crystal & space group & system & functional & remark & electron affinity [eV] \\
\hline
hexagonal YHBrI & P63mc & 2D sheet, 4-layer slab & optB88-vdW & doubtful & 2.82 \\
rhombohedral Cd2Zn3S3Se2 & R3m & (11-20) facet, 8.0 Å slab & LDA & - & 4.27 \\
ZrS2Br2 & - & S-site Sb (Sb_S) (site 1 of 2) in a sheet, Sb doping level: 25% & LDA & doubtful & 5.48 \\
Pb3S2Se & P21/m & (010) surface, 8.4 Å film & HSE12s & - & 3.10 \\
delafossite ScCuO2 & R-3m & (11-20) surface, 9.6 Å film & HSE06 & - & 1.44 \\
trigonal SrH2S2 & P-3m1 & 2D sheet, number of layers: 1 & LDA & - & 1.67 \\
orthorhombic PbO & P212121 & (001) facet, 13.0 Å slab & LDA & - & 3.15 \\
BaNb2O6 & C2/m & (010) surface, 7.8 Å film & LDA & - & 2.85 \\